Computed values

amorphous Al2O3 with 7.2×10¹⁴ OH/cm², reaction [C8H11O2Si]* + Mo(CO)6 → [C8H11O2Si]Mo(CO)5* + CO at a full inhibitor layer of trimethoxy(phenyl)silane (bound by SiPh(OMe)3 + H* → SiC8H11O2* + CH4O; 1.8 per nm²), 1.11 nm² cell, gas at 10 Pa by transition-state theory on optB88-vdW//r²SCAN+rVV10 (remark: not checked against measurements; one patch of a glass that a learned potential made; the slab has a lower form; with estimated vibrations) -> Arrhenius activation energy of the reaction from the adsorbed state (250 °C) 1.30 eV, log10 of the rate constant of the reaction from the adsorbed state in s⁻¹ (250 °C) 0.4, log10 of the reverse rate constant in s⁻¹ (250 °C) 8.1, log10 of the reaction probability per collision (250 °C) -9.7
amorphous TiO2 with 4.1 OH per nm², carrying the product of Mo(C6H6)2 → Mo(C6H6)* + C6H6, reaction Mo(C6H6)* + H2 → Mo(H2)* + C6H6 (with the co-reactant's H-H bond parted), 1.46 nm² cell, gas at 10 Pa by transition-state theory on rev-vdW-DF2//r²SCAN+rVV10 (remark: not checked against measurements; a lower path may exist; a spin crossing wasn't calculated; one patch of a glass that a learned potential made; the precursor's own reaction is doubtful) -> Arrhenius activation energy of the reaction from the adsorbed state (250 °C) 1.16 eV, log10 of the rate constant of the reaction from the adsorbed state in s⁻¹ (250 °C) 1.8, log10 of the reaction probability per collision (250 °C) -10.0
TiN(111) capped by 1 ML O in the next-layer N positions, with one in three O bearing H, reaction O-H* + Hf(NMe2)4 → O-Hf(NMe2)3* + HNMe2 (Hf(NMe2)4 = tetrakis(dimethylamido)hafnium) at a full inhibitor layer of 3-hexyne (bound by hexyne + H* → C6H11*; 3.1 per nm²), 1.62 nm² cell, gas at 10 Pa by transition-state theory on optB88-vdW//r²SCAN+rVV10 (remark: not checked against measurements; from a constrained structure, not a true saddle; with estimated vibrations) -> Arrhenius activation energy of the reaction from the adsorbed state (250 °C) 5.88 eV, log10 of the rate constant of the reaction from the adsorbed state in s⁻¹ (250 °C) -46.7, log10 of the reaction probability per collision (250 °C) -58.3
clean (110) surface of NiAl, reaction HfCl4 → HfCl3* + Cl* at a full inhibitor layer of butanethiol (bound by BuSH → C4H9S* + ½ H2; 6.5 per nm²), less one molecule per cell,, 0.92 nm² cell, gas at 10 Pa by transition-state theory on r²SCAN+rVV10 (remark: not checked against measurements; the reference layer relaxed to a lower form; with estimated vibrations) -> Arrhenius activation energy of the reaction from the adsorbed state (250 °C) 1.38 eV, log10 of the prefactor of the reaction from the adsorbed state in s⁻¹ (250 °C) 12.5, log10 of the rate constant of the reaction from the adsorbed state in s⁻¹ (250 °C) -0.8, log10 of the reverse rate constant in s⁻¹ (250 °C) -0.5, log10 of the forward rate per site in s⁻¹, ignoring the reverse reaction (250 °C) -10.6